Q: What does PBE give for Sn substituting for Ge (next to 1 Ge, 4 Si and 5 W) in WGeSi (Amm2) (25% Sn)?
A: The average DOS within approximately ±0.4 eV of the Fermi level is 0.220 states/eV per atom.

Q: What does PBEsol give for Vac_Ta× in TaN (P-3m1, trigonal) (36-atom simulation cell)?
A: The average DOS within approximately ±0.4 eV of the Fermi level is 0.309 states/eV per atom.

Task: estimate the PBE+D3(BJ) result for N_S (next to 3 Nb) in NbMoS4 (P-6m2, hexagonal) (+3% equibiaxial strain parallel to (0001), N doping level 6.25%) (remark: doubtful).
Answer: average DOS within approximately ±0.4 eV of the Fermi level 0.371 states/eV per atom

Task: estimate the r2SCAN result for TaMoN (P4/nmm, tetragonal).
Answer: average DOS within approximately ±0.4 eV of the Fermi level 0.266 states/eV per atom